First-principles data

1. cubic ordered InAs0.875P0.125 [F-43m], O at the As position, under growth conditions most conducive to the defect, on the 4a site at (0, 0, 0): r2SCAN+rVV10 with HSE06 band edges (remark: further charges may be stable) formation energy at the VBM for charge state +1 1.15 eV, formation energy at the VBM for charge state 0 1.68 eV
2. CsAgCl2 [Cmcm], Ag vacancy, in the growth that favours it most: r2SCAN+rVV10 with HSE06 band edges (remark: further charges may be stable) formation energy at the VBM for charge state 0 0.64 eV, formation energy at the VBM for charge state -1 1.73 eV